DFT results

At the r2SCAN meta-GGA level, an antimony atom occupying a selenium lattice site in a sheet of NbWS3Se (sublattice concentration 1/6) (remark: doubtful) shows a work function Φ of 5.93 eV.

At the HISS level, the (110) surface of NbPt2 in Immm (9.1 Å film) shows a work function Φ of 4.92 eV.

At the GGA-PBEsol level, the (001) surface of RhAl8 in I4/mmm (7.9 Å film) shows a work function Φ of 4.40 eV.

At the GGA-PBEsol level, a (100)-cut slab of ZrRh2 (~11 Å thick, outermost Rh replaced by As) shows a work function Φ of 4.01 eV.

At the r2SCAN+SOC level, a (10-10)-oriented MgScPt surface in #189 (d_slab = 18.4 Å) shows a work function Φ of 3.41 eV.

At the GGA-PBEsol level, a (101)-oriented Mn2NiAl3 surface in #123 (d_slab = 8.0 Å) shows a work function Φ of 4.05 eV.

At the r2SCAN meta-GGA level, the (010) surface of SrRh2B2 in Fddd (7.0 Å film) shows a work function Φ of 3.76 eV.

At the GGA-PBEsol level, a (10-10)-oriented LuIrSn surface in #189 (d_slab = 12.9 Å) shows a work function Φ of 3.84 eV.

At the DFT-LDA level, a (100)-oriented ordered In0.75Ga0.25As0.5Sb0.5 surface in #12 (d_slab = 6.7 Å) shows a work function Φ of 4.35 eV.

According to HSE06 hybrid DFT, the (010) surface of Hf2Se3 in C2/c (5.6 Å film) has a work function Φ of 3.92 eV.

According to GGA-PBEsol, a (10-10)-oriented Pd5Sn surface in #155 (d_slab = 6.9 Å) has a work function Φ of 4.80 eV.

According to DFT-LDA, a (110)-oriented La2YNi surface in #62 (d_slab = 8.6 Å) has a work function Φ of 3.08 eV.

According to DFT-LDA, the (11-20) surface of CuGe in P63/mmc (11.3 Å film) has a work function Φ of 4.73 eV.

At the HISS level, a (010)-oriented CuP4 surface in #14 (d_slab = 7.3 Å) shows a work function Φ of 5.54 eV.

According to GGA-PBEsol, a (10-10)-oriented Ti3Nb3GeSi2 surface in #189 (d_slab = 5.9 Å) has a work function Φ of 4.05 eV.

According to HSE06 hybrid DFT, a (010)-oriented MgLa2Co2 surface in #71 (d_slab = 11.4 Å) has a work function Φ of 3.17 eV.

According to GGA-PBEsol, a (001) film of TiCoGa2 (about 9 Å thick (on the ordered crystal's own axes)) has a work function Φ of 4.33 eV.

At the BEEF-vdW level, a (110)-cut slab of ScNi (~9 Å thick, outermost Ni replaced by Pd) shows a work function Φ of 3.81 eV.

At the GGA-PBEsol level, a (110)-oriented FeCo2 surface in #12 (d_slab = 6.8 Å) shows a work function Φ of 4.71 eV.

According to r2SCAN meta-GGA, a (11-20)-oriented Mn2Fe5Co surface in #187 (d_slab = 3.7 Å) (remark: doubtful) has a work function Φ of 3.77 eV.

At the HSE06 hybrid DFT level, the (010) surface of Ca2CuGe2 in C2/m (6.5 Å film) shows a work function Φ of 3.61 eV.

According to GGA-PBEsol, a (0001)-oriented SrCa8Pd6 surface in #148 (d_slab = 12.0 Å) has a work function Φ of 2.58 eV.

According to HSE06 hybrid DFT, a (11-20)-oriented LiSrZnF6 surface in #149 (d_slab = 10.3 Å) has a work function Φ of 9.55 eV.

At the HSE06 hybrid DFT level, a (0001)-cut slab of Ni2Sn3 (~12 Å thick, outermost Sn replaced by Al) shows a work function Φ of 4.39 eV.